| Compound | Case | Functional | Remark | Result |
|---|---|---|---|---|
| amorphous In-Zn-O with In:Zn = 1:3 | O atom (bonded to 1 In and 3 Zn; 3.86 Å from the defect) at an O vacancy holding one H (charge +1; as H on metal; the missing O was bonded to 3 In and 1 Zn; nearest metals In at 2.0 Å, In at 2.3 Å, Zn at 2.6 Å, In at 2.7 Å and In at 3.6 Å) | LAK on r²SCAN geometries | such values missed their lab check; a learned potential made the glass | ¹⁷O C_Q 2.24 MHz |
| amorphous In-Ga oxide (In:Ga = 1:5) | O atom (bonded to 2 In and 1 Ga at 1.88 to 2.20 Å), defect-free, quenched sample 6 | HSE06 on r²SCAN geometries | such values missed their lab check; a learned potential made the glass | ¹⁷O C_Q 6.37 MHz |
| amorphous In-Ga-Zn oxide (In:Ga:Zn = 1:4:1) | O atom (bonded to 3 Ga at 1.81 to 1.97 Å), defect-free, quenched sample 8 | HSE06 on r²SCAN geometries | such values missed their lab check; a learned potential made the glass | ¹⁷O C_Q 4.05 MHz |
| amorphous Ga-Zn-O with Ga:Zn = 2:1 | O atom (bonded to 2 Ga and 2 Zn; 2.43 Å from the defect) at an O vacancy with one H 2.5 Å away (charge -1; as H on metal; the missing O was bonded to 2 Ga and 2 Zn; the metals nearest to the vacant site are Zn at 1.6 Å, Ga at 2.1 Å, Ga at 2.2 Å, Zn at 2.4 Å and Ga at 3.6 Å) | r²SCAN | such values missed their lab check; a learned potential made the glass; metals trap two of the electrons | ¹⁷O C_Q 1.73 MHz; EFG tensor asymmetry 0.89 |
| amorphous In-Ga-O with In:Ga = 2:1 | O atom (bonded to 3 In and 1 Ga at 1.98 to 2.53 Å), defect-free quenched configuration #3 | HSE06 on r²SCAN geometries | such values missed their lab check; a learned potential made the glass | ¹⁷O C_Q 4.03 MHz |
| amorphous mixed oxide of indium, gallium and zinc in the atomic proportions 2:3:1 | O atom (bonded to 2 In, 1 Ga and 1 Zn; to 1 In, 2 Ga and 1 Zn without the defect; 1.94 Å from the defect) at an O vacancy (charge +2; the missing O was bonded to 2 In and 1 Ga; nearest metals In at 1.7 Å, Ga at 2.1 Å, In at 2.5 Å, Ga at 2.8 Å and Zn at 3.0 Å) | r²SCAN | such values missed their lab check; a learned potential made the glass; includes a lasting rearrangement of the glass | ¹⁷O C_Q 3.89 MHz; EFG tensor asymmetry 0.42 |
| amorphous mixed oxide of indium, gallium and zinc in the atomic proportions 3:2:1 | O atom (bonded to 1 Ga and 3 Zn at 1.85 to 2.17 Å), defect-free quenched configuration #6 | r²SCAN | such values missed their lab check; a learned potential made the glass | ¹⁷O C_Q 3.72 MHz; EFG tensor asymmetry 0.85 |
| amorphous In-Zn oxide (In:Zn = 2:1) | O atom (neighbours In at 2.10 Å (which has 4 O), In at 2.11 Å (5 O), In at 2.17 Å (5 O); 1.89 Å from the defect) at an O vacancy (charge +2; the missing O was bonded to 2 In and 1 Zn; nearest metals In at 2.4 Å, Zn at 2.6 Å, In at 2.8 Å, In at 3.0 Å and In at 3.1 Å) | HSE06 on r²SCAN geometries | such values missed their lab check; a learned potential made the glass | ¹⁷O C_Q 4.01 MHz; EFG tensor asymmetry 0.62 |
| Ga2O3 in the amorphous phase | O atom (bonded to 3 Ga; 2.23 Å from the defect) at an O vacancy (charge +2; the missing O was bonded to 3 Ga; nearest metals Ga at 1.6 Å, Ga at 2.0 Å, Ga at 2.1 Å, Ga at 3.6 Å and Ga at 3.6 Å) | LAK on r²SCAN geometries | such values missed their lab check; a learned potential made the glass; includes a lasting rearrangement of the glass | ¹⁷O C_Q 6.02 MHz |
| amorphous Ga-Zn-O with Ga:Zn = 5:1 | O atom (bonded to 3 Ga and 1 Zn; 2.51 Å from the defect) at an O vacancy (charge 0; the missing O was bonded to 3 Ga and 1 Zn; nearest metals Ga at 1.6 Å, Ga at 1.8 Å, Ga at 2.1 Å, Zn at 2.7 Å and Ga at 3.5 Å) | HSE06 on r²SCAN geometries | such values missed their lab check; a learned potential made the glass | ¹⁷O C_Q 1.82 MHz |
| amorphous InGaZnO4 of low density (5.24 g/cm³) | O atom (bonded to 2 Ga and 1 Zn; 2.97 Å from the defect) at an O vacancy holding one H (charge -1; as H on metal; the missing O was bonded to 2 In and 1 Zn; nearest metals In at 1.5 Å, In at 1.8 Å, Zn at 2.1 Å, Ga at 3.3 Å and Zn at 3.5 Å) | LAK on r²SCAN geometries | such values missed their lab check; a learned potential made the glass; it may ionize in a larger cell; metals trap two of the electrons, and in HSE06 such forms are almost never as stable as charge +1; the sign means little, as η is near 1 | ¹⁷O C_Q -3.20 MHz |
| amorphous Ga-Zn-O with Ga:Zn = 1:1 | O atom (bonded to 2 Ga and 1 Zn at 1.82 to 1.97 Å), defect-free quenched configuration #6 | HSE06 on r²SCAN geometries | such values missed their lab check; a learned potential made the glass | ¹⁷O C_Q 4.68 MHz |
| amorphous mixed oxide of indium, gallium and zinc in the atomic proportions 1:1:2 | O atom (bonded to 1 In, 1 Ga and 2 Zn; 2.98 Å from the defect) at an O vacancy holding one H (charge -1; as H on metal; the missing O was bonded to 2 In and 2 Zn; nearest metals Zn at 1.9 Å, In at 2.1 Å, Zn at 2.7 Å, In at 3.0 Å and Ga at 3.2 Å) | r²SCAN | such values missed their lab check; a learned potential made the glass; metals trap two of the electrons, and in HSE06 such forms are almost never as stable as charge +1 | ¹⁷O C_Q -2.19 MHz; EFG tensor asymmetry 0.71 |
| amorphous In-Ga-O with In:Ga = 1:1 | O atom (bonded to 1 In and 3 Ga; 2.91 Å from the defect) at an O vacancy holding one H (charge -1; as H on metal; the missing O was bonded to 2 In and 2 Ga; nearest metals Ga at 2.3 Å, In at 2.3 Å, Ga at 2.5 Å, In at 2.7 Å and Ga at 2.8 Å) | r²SCAN | such values missed their lab check; a learned potential made the glass; it may ionize in a larger cell; metals trap two of the electrons, and in HSE06 such forms are almost never as stable as charge +1 | ¹⁷O C_Q 2.14 MHz; EFG tensor asymmetry 0.10 |
| amorphous In-Zn oxide (In:Zn = 5:1) | O atom (bonded to 3 In and 1 Zn; 3.26 Å from the defect) at an O vacancy holding one H (charge +1; as H on metal; the missing O was bonded to 4 In; nearest metals In at 2.1 Å, In at 2.2 Å, In at 2.2 Å, In at 2.4 Å and In at 3.8 Å) | HSE06 on r²SCAN geometries | such values missed their lab check; a learned potential made the glass; includes a lasting rearrangement of the glass | ¹⁷O C_Q -3.45 MHz |
| amorphous In-Ga-O with In:Ga = 3:1 | O atom (bonded to 3 In and 1 Ga; 3.55 Å from the defect) at an O vacancy (charge 0; the missing O was bonded to 3 In and 1 Ga; nearest metals Ga at 1.6 Å, In at 2.0 Å, In at 2.3 Å, In at 2.7 Å and Ga at 3.4 Å) | r²SCAN | such values missed their lab check; a learned potential made the glass; it may ionize in a larger cell | ¹⁷O C_Q -3.19 MHz; EFG tensor asymmetry 0.63 |
| amorphous Ga-Zn-O with Ga:Zn = 1:2 | O atom (bonded to 1 Ga and 2 Zn; 3.74 Å from the defect) at an O vacancy (charge +2; the missing O was bonded to 1 Ga and 3 Zn; nearest metals Zn at 2.3 Å, Zn at 2.4 Å, Zn at 2.7 Å, Ga at 3.0 Å and Ga at 3.5 Å) | HSE06 on r²SCAN geometries | such values missed their lab check; a learned potential made the glass | ¹⁷O C_Q -5.63 MHz |
| amorphous In-Ga-O with In:Ga = 1:2 | O atom (of a hydroxyl; neighbours Ga at 1.97 Å (which has 4 O), Ga at 1.98 Å (5 O), In at 2.42 Å (6 O); H at 0.998 Å; 1.0 Å from the defect) at interstitial H (charge -1; as a hydroxyl; nearest metals Ga at 2.3 Å, Ga at 2.5 Å, Ga at 2.5 Å, Ga at 2.6 Å and In at 3.0 Å) | LAK on r²SCAN geometries | such values missed their lab check; a learned potential made the glass; metals trap two of the electrons, and in HSE06 such forms are almost never as stable as charge +1; includes a lasting rearrangement of the glass | ¹⁷O C_Q -4.33 MHz; EFG tensor asymmetry 0.80 |
| amorphous Ga-Zn-O with Ga:Zn = 1:5 | O atom (bonded to 1 Ga and 3 Zn at 1.83 to 2.34 Å), defect-free quenched configuration #4 | r²SCAN | such values missed their lab check; a learned potential made the glass | ¹⁷O C_Q 3.43 MHz; EFG tensor asymmetry 0.84 |
| amorphous mixed oxide of indium, gallium and zinc in the atomic proportions 3:1:1 | O atom (bonded to 1 In and 2 Ga; 3.14 Å from the defect) at an O vacancy with one H 2.7 Å away (charge -1; as H on metal; the missing O was bonded to 2 In and 1 Ga; the metals nearest to the vacant site are In at 1.5 Å, Ga at 1.7 Å, In at 2.9 Å, Zn at 3.2 Å and In at 3.3 Å) | LAK on r²SCAN geometries | such values missed their lab check; a learned potential made the glass; metals trap two of the electrons, and in HSE06 such forms are almost never as stable as charge +1; includes a lasting rearrangement of the glass | ¹⁷O C_Q 4.38 MHz |
| amorphous mixed oxide of indium, gallium and zinc in the atomic proportions 4:1:1 | O atom (bonded to 2 In and 1 Ga at 1.79 to 2.22 Å), defect-free quenched configuration #5 | r²SCAN | such values missed their lab check; a learned potential made the glass; the sign means little, as η is near 1 | ¹⁷O C_Q -3.69 MHz; EFG tensor asymmetry 1 |
| amorphous mixed oxide of indium, gallium and zinc in the atomic proportions 2:1:3 | O atom (bonded to 4 Zn; 3.23 Å from the defect) at an O vacancy with one H 3.6 Å away (charge -1; as H on metal; the missing O was bonded to 1 In, 2 Ga and 1 Zn; the metals nearest to the vacant site are Ga at 1.3 Å, In at 1.7 Å, Zn at 2.7 Å, Ga at 3.1 Å and Zn at 3.3 Å) | HSE06 on r²SCAN geometries | such values missed their lab check; a learned potential made the glass; metals trap two of the electrons, and in HSE06 such forms are almost never as stable as charge +1 | ¹⁷O C_Q 2.57 MHz |
| amorphous In-Ga-Zn oxide (In:Ga:Zn = 2:1:2) | O atom (bonded to 2 In, 1 Ga and 1 Zn; 3.90 Å from the defect) at an O vacancy holding two H (charge +2; as one H on metal and a hydroxyl; the missing O was bonded to 2 In and 1 Zn; nearest metals In at 1.8 Å, Zn at 2.5 Å, Zn at 2.7 Å, In at 2.8 Å and Zn at 3.2 Å) | HSE06 on r²SCAN geometries | such values missed their lab check; a learned potential made the glass; the structure isn't a minimum in HSE06; includes a lasting rearrangement of the glass | ¹⁷O C_Q -1.54 MHz |
| amorphous mixed oxide of indium, gallium and zinc in the atomic proportions 1:3:6 | O atom (bonded to 1 In, 1 Ga and 2 Zn; 3.19 Å from the defect) at interstitial H (charge -1; as H on metal; nearest metals Zn at 1.7 Å, Zn at 1.8 Å, Zn at 1.9 Å, Zn at 2.4 Å and Ga at 3.1 Å) | r²SCAN | such values missed their lab check; a learned potential made the glass; usually not the lowest form at this charge; includes a lasting rearrangement of the glass | ¹⁷O C_Q 2.22 MHz; EFG tensor asymmetry 0.17 |
| In2O3 in the amorphous phase | O atom (bonded to 3 In at 2.06 to 2.12 Å) (the higher in coupling of 2 such), defect-free quenched configuration #6 | r²SCAN | such values missed their lab check; a learned potential made the glass | ¹⁷O C_Q 5.86 MHz; EFG tensor asymmetry 0.38 |
| amorphous In-Ga-Zn oxide (In:Ga:Zn = 1:1:4) | O atom (bonded to 2 In and 2 Zn; 3.24 Å from the defect) at an O vacancy holding one H (charge +1; as H on metal; the missing O was bonded to 2 In and 2 Zn; nearest metals In at 1.9 Å, Zn at 2.0 Å, Zn at 2.2 Å, In at 3.0 Å and Ga at 3.0 Å) | HSE06 on r²SCAN geometries | such values missed their lab check; a learned potential made the glass | ¹⁷O C_Q -2.45 MHz |
| amorphous mixed oxide of indium, gallium and zinc in the atomic proportions 10:1:1 | O atom (bonded to 2 In and 1 Ga; 3.34 Å from the defect) at an O vacancy (charge +2; the missing O was bonded to 2 In and 1 Zn; nearest metals In at 2.4 Å, Zn at 2.5 Å, In at 2.6 Å, In at 3.3 Å and In at 3.6 Å) | LAK on r²SCAN geometries | such values missed their lab check; a learned potential made the glass; the structure isn't a minimum in HSE06; includes a lasting rearrangement of the glass | ¹⁷O C_Q 4.66 MHz |
| amorphous mixed oxide of indium, gallium and zinc in the atomic proportions 1:3:2 | O atom (bonded to 1 In, 1 Ga and 1 Zn; 3.33 Å from the defect) at an O vacancy (charge 0; the missing O was bonded to 1 In and 2 Ga; nearest metals Ga at 1.8 Å, In at 1.8 Å, Ga at 2.8 Å, Ga at 3.3 Å and Zn at 3.3 Å) | r²SCAN | such values missed their lab check; a learned potential made the glass | ¹⁷O C_Q 5.28 MHz; EFG tensor asymmetry 0.50 |